ZrNi2Cu [I-4m2, no. 119] | DFT (PBEsol) | second-order elastic constant C13 129.7 GPa | second-order elastic constant C33 258.7 GPa | second-order elastic constant C44 83.16 GPa | isotropically averaged Drude plasma energy 4.359 eV | ab-plane unscreened plasma frequency 4.912 eV | c-axis Drude plasma frequency 2.958 eV